crystal & symmetry & case & theory & remark & substitutional energy [eV] \\
\hline
cubic Mn$_{13}$Si$_3$ & Pm$\bar{3}$m & Fe at the Mn position (site 2 of 4), 1 in 26 & PBEsol & doubtful & 0.39 \\
L12 TaCo$_3$ & - & Na at the Ta position, 1 in 8 & r²SCAN & doubtful & 5.00 \\
hexagonal Y$_6$ZnTe$_2$ & P$\bar{6}$2m & S at the Te position, 1 in 6 & r²SCAN & - & 0.00 \\
kesterite-type CZGeS & - & point defect Pt$_{\mathrm{Zn}}$, 1 in 5 & MACE-MPA-0 (machine-learned potential) & - & 1.62 \\
thortveitite-type Sc$_2$Ge$_2$O$_7$ & - & Pd at the Ge position, 1 in 6 & PBEsol & doubtful: two programs disagree under PBEsol & 5.86 \\
Ti3AgS6 & P-31c & Se substituting for S, 1 in 24 & HSE06 & - & 0.32 \\
In7P6As & R3m & Pb substituting for In (site 2 of 7), 1 in 21 & r²SCAN & doubtful & 1.59 \\
MgZn3S4 & Cm & Hg substituting for Zn (site 1 of 3), 1 in 12 & PBEsol & - & 1.33 \\
WMo3Se3Te5 & P3m1 & Br substituting for Se (site 2 of 3), 1 in 9 & PBEsol & doubtful: it includes the strain energy of another functional's geometry & 0.79 \\
orthorhombic Mg$_2$GaSbN$_4$ & Pmn2$_1$ & Pb at the Ga position, 1 in 4 & PET-OMat-S (machine-learned potential) & - & 3.09 \\
tetragonal Hf$_4$FePt & P4/mcc & Os at the Fe position, 1 in 4 & MACE-MPA-0 (machine-learned potential) & - & -0.42 \\
monoclinic ordered MgIn$_{0.5}$Al$_{1.5}$O$_4$ & C2/m & Sc at the Al position (4-fold site), 1 in 6 & r²SCAN & - & -0.79 \\
tetragonal RbNa$_2$TaSe$_4$ & I$\bar{4}$2m & As at the Se position, 1 in 16 & PET-OMat-S+D3(BJ) (machine-learned potential) & - & 2.32 \\
Ba2Pd4As3Bi & C222 & Ag substituting for Pd (site 2 of 3), 1 in 12 & r²SCAN & - & 0.54 \\
pyrochlore Ca$_2$Sb$_2$O$_7$ & - & Ge at the Sb position, 1 in 8 & PET-OMat-S (machine-learned potential) & - & 0.36 \\
Ca2IrRhGe4 & Amm2 & Bi substituting for Ge (next to 1 Ge, 2 Ir and 1 Rh), 1 in 16 & mBEEF & doubtful: it includes the strain energy of another functional's geometry & 0.71 \\